Simulation summary

[HSE06] w-aluminum nitride, Ir_{Al}, charge 0, spin 1, about C3v symmetry, nucleus: Al with 4 N at 1.85 to 1.89 Å, 3.16 Å from the atom with the most spin, mean of 6 alike: quadrupole coupling constant CQ(²⁷Al) = -2.86 MHz, electric field gradient asymmetry parameter = 0.29, local spin population from Voronoi analysis = 0.019 electrons, s-orbital spin population in the atom's PAW sphere = 0.002 electrons, l = 1 component of the spin population in the atom's PAW sphere = 0.002 electrons, d-orbital spin population in the atom's PAW sphere = 0.005 electrons
[PBEsol on HSE06 geometries] alpha-alumina (space group R-3c), La_{Al}–La_{Al} center, charge -1, spin 1/2, about C1 symmetry, nucleus: Al with 6 O at 1.80 to 2.06 Å, 3.39 Å from the atom with the most spin: quadrupole coupling constant CQ(²⁷Al) = -10.7 MHz, local spin population from Voronoi analysis = 0.008 electrons